Simulation summary

Q: What does HSE06 ΔSCF on r2SCAN geometries give for an In atom (neighbours O at 2.03, 2.10, 2.15, 2.40 and 2.53 Å; H at 1.92 Å; nearest metal Zn at 3.00 Å; 1.92 Å from the defect) at interstitial H (charge -1; as H on metal; nearest metals In at 1.9 Å, In at 2.0 Å, Zn at 3.3 Å, Zn at 3.3 Å and Ga at 3.3 Å) in am-InGaZnO4 (remark: not checked against measurements; a learned potential made the glass; usually not the lowest form at this charge; without the cell's charged background, about 0.2 eV higher per unit of positive charge)?
A: The In 3d core-level binding energy shift relative to the In average in the defect-free film is -0.35 eV.